First-principles data

- [Cr(H2O)6]³⁺(aq) + C3H3N2⁻(aq) ⇌ [Cr(C3H4N2)(OH)(H2O)4]²⁺(aq) + H2O, ligand, in any protonation state: pyrazole: PBE0-D3(BJ)/SMD//B3LYP-D4 with 12 explicit outer waters (remark: the same calculation in ωB97M-V/SMD missed its lab check; the method's mean absolute error on like measurements is 2.2 log units) log10 of the stability constant at 25 °C 15.3
- aqueous-phase ligand exchange equilibrium [In(H2O)6]³⁺ + CH5N ⇄ [In(CH5N)(H2O)5]³⁺ + H2O, ligand, in any protonation state: methylamine: ωB97M-V/SMD//B3LYP-D4 with 12 explicit outer waters (remark: this method missed its lab check; the method's mean absolute error on like measurements is 1.8 log units) log10 of the stability constant at 25 °C 5.4, standard reaction Gibbs energy at 25 °C -30.8 kJ/mol
- aqueous complexation reaction [In(H2O)6]³⁺ + C3H6NO3⁻ = [In(C3H6NO3)(H2O)4]²⁺ + 2 H2O, ligand, in any protonation state: L-serinate: PBE0-D3(BJ)/SMD//B3LYP-D4 with 12 explicit outer waters (remark: the same calculation in ωB97M-V/SMD missed its lab check; the method's mean absolute error on like measurements is 2.2 log units) log10 of the stability constant at 25 °C 13.7
- Br⁻ coordination to aqueous [AuBr3(H2O)] forming [AuBr4]⁻ with loss of H2O: ωB97M-V/SMD//B3LYP-D4 with no outer waters (remark: this method missed its lab check; the method's mean absolute error on like measurements is 8.1 log units) log10 of the stability constant at 25 °C 15.5, standard reaction Gibbs energy at 25 °C -88.5 kJ/mol
- reaction [La(H2O)9]³⁺ + C4H4O6²⁻ ⇌ [La(C4H4O6)(H2O)7]⁺ + 2 H2O in aqueous solution, ligand, in any protonation state: L-tartrate: LC-ωPBE-D3(BJ)/SMD//B3LYP-D4 with no outer waters (remark: the same calculation in ωB97M-V/SMD missed its lab check; the method's mean absolute error on like measurements is 8.8 log units) log10 of the stability constant at 25 °C 7.8
- displacement of 2 H2O from [Ni(H2O)6]²⁺(aq) by C6H5O3⁻(aq) to form [Ni(C6H5O3)(H2O)4]⁺(aq), ligand, in any protonation state: maltolate: PBE0-D3(BJ)/SMD//B3LYP-D4 with 12 explicit outer waters (remark: the same calculation in ωB97M-V/SMD missed its lab check; the method's mean absolute error on like measurements is 2.2 log units) log10 of the stability constant at 25 °C 10.4
- aqueous equilibrium [In(H2O)6]³⁺ + C6H5O7³⁻ ⇌ [In(C6H5O7)(H2O)3] + 3 H2O, ligand, in any protonation state: citrate: r2SCAN-D4/SMD//B3LYP-D4 with no outer waters (remark: the same calculation in ωB97M-V/SMD missed its lab check; the method's mean absolute error on like measurements is 8.8 log units) log10 of the stability constant at 25 °C 30.9
- reaction [Cu(H2O)6]²⁺ + I⁻ ⇌ [CuI(H2O)4]⁺ + 2 H2O in aqueous solution: PBE0-D3(BJ)/SMD//B3LYP-D4 with 12 explicit outer waters (remark: the same calculation in ωB97M-V/SMD missed its lab check; the method's mean absolute error on like measurements is 2.2 log units) log10 of the stability constant at 25 °C 3.2
- reaction [Sc(H2O)7]³⁺ + SO4²⁻ ⇌ [Sc(SO4)(H2O)5]⁺ + 2 H2O in aqueous solution, ligand, in any protonation state: sulfate: DLPNO-CCSD(T)/CBS//B3LYP-D4 plus ωB97M-V/SMD solvation with no outer waters (remark: the same calculation in ωB97M-V/SMD missed its lab check; the method's mean absolute error on like measurements is 9.5 log units) log10 of the stability constant at 25 °C 20.4
- reaction of [Hg(H2O)6]²⁺ with C2H7NO in water to give [Hg(C2H7NO)(H2O)3]²⁺ and 3 H2O, ligand, in any protonation state: ethanolamine: r2SCAN-D4/SMD//B3LYP-D4 with 12 explicit outer waters (remark: the same calculation in ωB97M-V/SMD missed its lab check; the method's mean absolute error on like measurements is 1.9 log units) log10 of the stability constant at 25 °C 9.3
- ligand exchange [Ni(H2O)6]²⁺ + C3H5NO2S²⁻ ⇄ [Ni(C3H5NO2S)(H2O)3]⁰ + 3 H2O in aqueous medium, ligand, in any protonation state: L-cysteinate: PBE0-D3(BJ)/SMD//B3LYP-D4 with no outer waters (remark: the same calculation in ωB97M-V/SMD missed its lab check; the method's mean absolute error on like measurements is 8.8 log units) log10 of the stability constant at 25 °C 30.0
- the aqueous equilibrium [Ni(H2O)6]²⁺ + CH3S⁻ ⇌ [Ni(CH3S)(H2O)5]⁺ + H2O, ligand, in any protonation state: methanethiolate: LC-ωPBE-D3(BJ)/SMD//B3LYP-D4 with no outer waters (remark: the same calculation in ωB97M-V/SMD missed its lab check; the method's mean absolute error on like measurements is 8.8 log units) log10 of the stability constant at 25 °C 15.8
- aqueous-phase conversion of [Fe(H2O)6]³⁺ to [FeI(H2O)5]²⁺ by coordination of I⁻ and loss of H2O: r2SCAN-D4/SMD//B3LYP-D4 with 12 explicit outer waters (remark: the same calculation in ωB97M-V/SMD missed its lab check; the method's mean absolute error on like measurements is 1.9 log units) log10 of the stability constant at 25 °C -0.7
- aqueous complexation reaction [Y(H2O)8]³⁺ + C5H7O2⁻ = [Y(C5H7O2)(H2O)6]²⁺ + 2 H2O, ligand, in any protonation state: acetylacetonate: ωB97M-V/SMD//B3LYP-D4 with 12 explicit outer waters (remark: this method missed its lab check; the method's mean absolute error on like measurements is 1.8 log units) log10 of the stability constant at 25 °C 8.0, standard reaction Gibbs energy at 25 °C -45.5 kJ/mol
- aqueous equilibrium [Al(H2O)6]³⁺ + C6H5O7³⁻ ⇌ [Al(C6H5O7)(H2O)3] + 3 H2O, ligand, in any protonation state: citrate: LC-ωPBE-D3(BJ)/SMD//B3LYP-D4 with no outer waters (remark: the same calculation in ωB97M-V/SMD missed its lab check; the method's mean absolute error on like measurements is 8.8 log units) log10 of the stability constant at 25 °C 37.2
- [Mn(NH3)5(H2O)]²⁺ + NH3 ⇌ [Mn(NH3)6]²⁺ + H2O in water: ωB97M-V/SMD//B3LYP-D4 with 12 explicit outer waters (remark: this method missed its lab check; the method's mean absolute error on like measurements is 1.8 log units) log10 of the stability constant at 25 °C 2.3, standard reaction Gibbs energy at 25 °C -13.2 kJ/mol
- F⁻ coordination to aqueous [GaF3(H2O)3] forming [GaF4(H2O)2]⁻ with loss of H2O: r2SCAN-D4/SMD//B3LYP-D4 with no outer waters (remark: the same calculation in ωB97M-V/SMD missed its lab check; the method's mean absolute error on like measurements is 8.8 log units) log10 of the stability constant at 25 °C 15.3
- aqueous equilibrium [Ga(H2O)6]³⁺ + C10H12N2O8⁴⁻ ⇌ [Ga(C10H12N2O8)]⁻ + 6 H2O, ligand, in any protonation state: ethylenediaminetetraacetate: ωB97M-V/SMD//B3LYP-D4 with no outer waters (remark: this method missed its lab check; the method's mean absolute error on like measurements is 8.1 log units) log10 of the stability constant at 25 °C 71.0, standard reaction Gibbs energy at 25 °C -405.4 kJ/mol
- aqueous equilibrium [Ba(H2O)9]²⁺ + C2H4O7P2⁴⁻ ⇌ [Ba(C2H4O7P2)(H2O)6]²⁻ + 3 H2O, ligand, in any protonation state: 1-hydroxyethane-1,1-diphosphonate: ωB97M-V/C-PCM//B3LYP-D4 with no outer waters (remark: the same calculation in ωB97M-V/SMD missed its lab check) log10 of the stability constant at 25 °C 25.8
- aqueous-phase ligand exchange equilibrium [In(NH2OH)2(H2O)4]³⁺ + NH2OH ⇄ [In(NH2OH)3(H2O)3]³⁺ + H2O, ligand, in any protonation state: hydroxylamine: DLPNO-CCSD(T)/CBS//B3LYP-D4 plus ωB97M-V/SMD solvation with no outer waters (remark: the same calculation in ωB97M-V/SMD missed its lab check; the method's mean absolute error on like measurements is 9.5 log units) log10 of the stability constant at 25 °C 3.0
- the aqueous equilibrium [Co(H2O)6]³⁺ + HO2⁻ ⇌ [Co(HO2)(H2O)5]²⁺ + H2O, ligand, in any protonation state: peroxide: ωB97M-V/C-PCM//B3LYP-D4 with no outer waters (remark: the same calculation in ωB97M-V/SMD missed its lab check; a ligand is largely a radical, so the oxidation state is only formal) log10 of the stability constant at 25 °C 56.5
- the aqueous equilibrium [Y(H2O)8]³⁺ + NH3 ⇌ [Y(NH3)(H2O)7]³⁺ + H2O: PBE0-D3(BJ)/SMD//B3LYP-D4 with 12 explicit outer waters (remark: the same calculation in ωB97M-V/SMD missed its lab check; the method's mean absolute error on like measurements is 2.2 log units) log10 of the stability constant at 25 °C 2.5
- the aqueous equilibrium [CdCl3(H2O)3]⁻ + Cl⁻ ⇌ [CdCl4]²⁻ + 3 H2O: ωB97M-V/SMD//B3LYP-D4 with 12 explicit outer waters (remark: this method missed its lab check; the method's mean absolute error on like measurements is 1.8 log units) log10 of the stability constant at 25 °C -1.9, standard reaction Gibbs energy at 25 °C 10.7 kJ/mol
- reaction of [Cu(C2H3N3)(H2O)2]⁺ with C2H3N3 in water to give [Cu(C2H3N3)2(H2O)]⁺ and H2O, ligand, in any protonation state: 1,2,4-triazole: ωB97M-V/SMD//B3LYP-D4 with 12 explicit outer waters (remark: this method missed its lab check; the method's mean absolute error on like measurements is 1.8 log units; a structure keeps a stray imaginary mode) log10 of the stability constant at 25 °C 3.4, standard reaction Gibbs energy at 25 °C -19.4 kJ/mol